Computed values

bixbyite In2O3 (space group Ia-3), Zn–vacancy defect pair (Zn_In–V_In), In sites: CN = 6 to O, d_avg = 2.18 Å, and CN = 6 to O, d_avg = 2.19 Å, M = 3 μB (q = +1), 2 μB (q = 0); DD-r2SCAN (remark: the same atoms are lower as another defect; the spin is unsure; the host also self-traps holes; such values missed their lab check); vertical transition energy for radiative hole capture, initial charge state 0 0.33 eV; vertical photoionization energy for hole emission from charge state +1 2.50 eV
hydroxylated α-cristobalite SiO2(101) (4.9 OH/nm², single silanols), etch step (*O)2(*S)SiF + H(g) → (*O)2SiHF + *S• (H• breaking the Si-S back bond, from the Si side; S in place of one of the site's O neighbours), cell area 1.63 nm²; HSE06-D3(BJ)//r2SCAN+rVV10 (remark: not checked against measurements); pre-reaction adsorption energy (negative = favorable) -0.03 eV; product energy minus the sum of the isolated reactant energies 0.29 eV
Al(CH3)3* → Al(CH3)2* + CH3* on Al-terminated RuAl(100) with 11.2 CO nm⁻² preadsorbed, supercell area of 1.07 nm²; optB88-vdW//rev-vdW-DF2 (remark: the same calculation in rev-vdW-DF2 missed its lab check on clean surfaces' barriers; the surface itself rearranges; the layer rearranges into a higher form than its reference, and a lower one may exist; the path may rise further; only an estimate, as no saddle converged); transition-state energy referenced to the vapor-phase reactant 4.17 eV
second intermediate (Int2) in aqueous F⁻ cleavage of the Si-Ge bond in the Si(GeH3)(OH)2-GeH3 SiGe cluster model, 1 further explicit water, etchant at 1 mol/L, associative path; at this point: with the bond broken and a new group on the center; ωB97M-V/SMD//B3LYP-D4; IAO partial charge of the central Si 1.63 e; leaving-germanium IAO charge -0.37 e; WBI(Si–F, new bond) 0.61
zinc indium gallium oxide (ZnInGaO4) (space group R3m), O-site F (F_O), RTA at 300 K, ordered model, O site with 1 Ga and 3 Zn neighbors, q = +1, defect density 1e20 cm⁻³, without phonon-carrier scattering; PBEsol (partly with r2SCAN force constants) + T-matrix and Boltzmann transport (remark: the same calculation in r2SCAN missed its lab check on dopants that give free carriers; the defect's scattering is probably a little low; the real, disordered material conducts heat much less well); cutoff phonon mean free path for 50% accumulation of κ_lat 190 nm
polar orthorhombic (Pca21) Hf0.5Zr0.5O2 with Zn on 3.12% of the cation sites and compensating vacancies on 1.56% of the O sites, (001)-oriented film at -2% epitaxial strain, biaxial, one Zr16Hf15ZnO63 special quasirandom structure, uniform switching in which polar layers become spacers and vice versa; HSE06 on r2SCAN+rVV10 geometries; calculated bandgap (at the transition state) 5.35 eV
the gas-phase protolysis IrF6 + H2O2 → Ir(OOH)F5 + HF; transition-state theory with Eckart tunneling on r2SCAN-D4//ωB97X-D3(BJ) (remark: the same calculation in ωB97M-V missed its lab check on rates; needs a change of spin, so may be far slower; overstated, as the saddle lies below the reactants; strong spin-orbit coupling is left out); decadic logarithm of the limiting high-pressure rate constant k∞ in cm³ molecule⁻¹ s⁻¹ at 100 °C on the quartet potential energy surface -19.4; decadic logarithm of the limiting high-pressure rate constant k∞ in cm³ molecule⁻¹ s⁻¹ at 200 °C on the quartet potential energy surface -17.9; decadic logarithm of the limiting high-pressure rate constant k∞ in cm³ molecule⁻¹ s⁻¹ at 300 °C on the quartet potential energy surface -16.8; decadic logarithm of the limiting high-pressure rate constant k∞ in cm³ molecule⁻¹ s⁻¹ at 400 °C on the quartet potential energy surface -16.1
Co (space group P6_3/mmc), [-12-10]-oriented step edge, as found on vicinal surfaces inclined toward (0001), on the (10-11) face, 8-fold coordinated Co atom (cutoff 2.92 Å) on the unreconstructed (10-12) vicinal surface, monolayer-high steps, 5.5 Å wide terraces with closely spaced top two planes, PBEsol minimum-energy edge termination with 7-fold coordinated Co as its least coordinated atom; PBEsol; displacement Δz from the ideal bulk site along the outward normal of the vicinal surface -0.04 Å; mean signed deviation of bond lengths from their bulk values -1.1 %; centre of the occupied d band (εd − EF) -2.08 eV; magnetic moment on the atom 1.80 μ_B
(0001) surface of fluorinated α-Al2O3, 10.2 F atoms/nm², ligand transfer F* + Hhfac → hfac* + HF, which hands hfac to a top Al atom (originally bonded to 2 O and 2 F), 1.37 nm² supercell; HSE06-D3(BJ)//r2SCAN+rVV10 (remark: not checked against measurements; the starting site has a lower form); relative energy of the most stable bound configuration found, referenced to the separated reactants -1.28 eV; reaction energy from the strongest-bound state located to the separated products 0.66 eV
amorphous In-Ga-Zn oxide (In:Ga:Zn = 2:3:1), O atom (bonded to 2 Ga and 1 Zn at 1.80 to 1.97 Å), defect-free, quenched sample 6; LAK on r2SCAN geometries (remark: such values missed their lab check; a learned potential made the glass); ¹⁷O QCC (C_Q) 5.04 MHz
m-HfO2(-111) + 0.8 HBr nm⁻² (added to the bare surface), recoil ejection of HfBr from the surface, whole HfBr group kicked away from the surface along its normal, ligands shared with neighbours included, 6 Hf-O and 2 Br-Hf surface bonds, Hf 2.03 Å below the topmost atom, 1.31 nm² slab cell at 0 K; HSE06 on r2SCAN geometries (remark: not checked against measurements); unrelaxed removal energy of neutral HfBr (all atoms fixed) 23.85 eV
the aqueous cleavage of the Si-N bond of SiH3-NHSiH3 (a cluster model of hydrogen-rich nitride or polysilazane) by F⁻, 3 further explicit waters, etchant at 1 mol/L, associative path; ωB97M-V/SMD//B3LYP-D4 (remark: this method missed its lab check; the change with temperature is unreliable; rough, as its top isn't a saddle; ωB97M-V's Si-N barriers are far below those from measured etch rates); log10 of the pseudo-first-order Eyring rate constant per bond in s⁻¹ at 80 °C and 1 mol/L etchant -0.1